First-principles data

We ran r²SCAN ΔSCF on r²SCAN+rVV10 geometries on a surface Cu atom (bonded to O, and to S of the adsorbate; 0.6 Å below the adsorbate-free surface's top heavy atom) beside intact adsorbed EtSH on bare, unpassivated (111) Cu₂O (θ = 0.81 nm⁻²) (remark: its lab check passed, but had no case like this; another termination may be more stable; the surface is metastable, as it has a lower form; less sure for a transition metal in a compound) and found that its core-level Cu 2p3/2 binding-energy shift (relative to the substrate's own line) is 0.82 eV, its initial-state part of the Cu 2p3/2 shift (relative to the substrate's own line) is 0.37 eV and its final-state (screening) part of the Cu 2p3/2 shift (relative to the substrate's own line) is 0.45 eV.